Computed values

* ZrGeO4 (P4/nbm), +1% biaxial strain in the (001) plane: AK13 theoretical smallest direct gap 4.242 eV